r²SCAN run on monoclinic Pb₇S₅SeTe [Cm], Cuᵢ⁰, vs. pure elements, 42 atoms/cell finished: defect formation energy = 1.3 eV
SOGGA run on hafnon (HfO₄Si), Cu_Hf, site fraction 1/8 (remark: doubtful: the cell isn't fully relaxed) finished: theoretical largest Eg near the Fermi energy = 4.537 eV, theoretical gap between the highest occupied and lowest unoccupied levels = 0.000 eV [measured: undoped HfO4Si (amorphous): band gap 6.0 eV]
GGA-PBEsol run on tetragonal Ru₄ScV₃ [P4/mmm] finished: electronic DOS in a window of about ±0.4 eV centered on the Fermi energy = 1.224 states/eV per atom
r²SCAN run on SrLaScSnO6 [R3] finished: V/N = 13 Å^3/atom
HSE06+D3(BJ) run on monoclinic Al₂S₃Se₂ [C2/m] finished: hole eff. mass (directional harmonic avg.) = 0.355 m0
HSE run on tetragonal GeSi₂Sn₃ [I4̄m2], v_Ge⁰, vs. pure elements, 30 atoms/cell (remark: doubtful: it includes the strain energy of another functional's geometry) finished: defect formation energy = 2.5 eV
r²SCAN run on tetragonal CdGeK₂Se₄(100) [I4̄], 11.3 Å thin film finished: conduction band minimum below the vacuum level = 3.6 eV
DFT-LDA run on tetragonal Co₈Pd [I4/mmm], Ru_Co (next to 10 Co and 2 Pd), site fraction 1/24 (remark: doubtful) finished: net spin magnetisation per cell = 36.57 μ_B
PET-OMat-S (machine-learned potential) run on CrPd6In [P4/mmm], neutral In-on-Cr antisite, 32-atom cell, from the pure elements finished: defect formation energy = -1.3 eV
r²SCAN run on cubic GaMn₂V(110) [Fm3̄m], 6.1 Å thin film (remark: doubtful) finished: electronic DOS in a window of about ±0.2 eV centered on the Fermi energy = 0.579 states/eV per atom, near-EF spin polarization = -14.01 %, largest local magnetic moment (spin contribution) = 3.896 μ_B
PBEsol+DMFT run on monoclinic Al₆CoIr [Cm] finished: largest local d moment surviving at long times in the paramagnet = 0.663 μ_B, maximum instantaneous local moment of a d shell = 1.565 μ_B, m*/m_band = 1.586
PET-OMat-S (machine-learned potential) run on monoclinic Al₃Nb₂(100) [C2/m], 10.4 Å thin film finished: surface energy = 1.7 J/m2